Computed values

We ran DFT-r2SCAN on Y3Ni2AuAl3 (space group P-62m) and found that its density of states within about 0.2 eV of the Fermi energy is 0.694 states/eV per atom.
When Sn2GeC (space group P-6m2) is calculated with mBEEF, the density of states within about 0.2 eV of the Fermi energy is 0.363 states/eV per atom.
When SnTe2 (space group R-3m) is calculated with rev-vdW-DF2, the density of states within about 0.2 eV of the Fermi energy is 0.761 states/eV per atom, the Fermi velocity averaged over the Fermi surface is 5.426 10⁵ m/s, the elastic stiffness c11 is 51.35 GPa, the elastic stiffness c12 is 33.60 GPa, the elastic stiffness c13 is 31.66 GPa and the elastic stiffness c33 is 73.16 GPa.
We ran SCAN on Hf2Mn4Al3 (space group P-3m1) (cell parameters taken from Ti2Mn4Al3) and found that its density of states within about 0.2 eV of the Fermi energy is 0.406 states/eV per atom, its degree of spin polarisation around EF is -99.41 % and its max. atomic spin moment ms is 1.573 μB.
We ran vdW-DF-cx on PbIn2Se2Te2 (space group I-4m2) (remark: doubtful: the average over energy may be far from the value at the Fermi level itself, and can even change the other way) and found that its density of states within about 0.2 eV of the Fermi energy is 0.497 states/eV per atom.
We ran DFT-PBEsol on TiCo (space group Pm-3m) (+2% biaxial strain in the (110) plane) and found that its density of states within about 0.2 eV of the Fermi energy is 1.139 states/eV per atom, its Fermi velocity averaged over the Fermi surface is 3.187 10⁵ m/s, its degree of spin polarisation around EF is 12.41 %, its max. atomic spin moment ms is 0.760 μB, its strain energy is 8.085 meV per atom and its average in-plane stress (σxx + σyy)/2 (tensile > 0) is 4.920 GPa.
When MnCrAl6 (space group P4/mmm) is calculated with DFT-r2SCAN, the density of states within about 0.2 eV of the Fermi energy is 0.377 states/eV per atom, the degree of spin polarisation around EF is -12.32 % and the max. atomic spin moment ms is 2.865 μB.
When Ta3V2Ni (space group Cmmm) is calculated with SCAN+rVV10, the density of states within about 0.2 eV of the Fermi energy is 1.107 states/eV per atom.
We ran DFT-PBEsol on MnNbZn4 (space group F-43m) and found that its density of states within about 0.2 eV of the Fermi energy is 0.705 states/eV per atom, its degree of spin polarisation around EF is 53.65 % and its max. atomic spin moment ms is 2.339 μB.
When TiNiGe (space group P-62m) (-1.6% equibiaxial strain in (10-10)) is calculated with revTPSS, the density of states within about 0.2 eV of the Fermi energy is 0.602 states/eV per atom.
When Co2Ni3 (space group I4/mmm) is calculated with MN15-L, the density of states within about 0.2 eV of the Fermi energy is 0.815 states/eV per atom, the degree of spin polarisation around EF is -70.42 % and the max. atomic spin moment ms is 2.050 μB.
When Ta3W3Mo2 (space group Immm) (uniaxially strained by -1.2% along [001]) is calculated with HISS, the density of states within about 0.2 eV of the Fermi energy is 0.423 states/eV per atom, the strain energy is 2.422 meV per atom and the uniaxial stress (tension positive) is -3.862 GPa.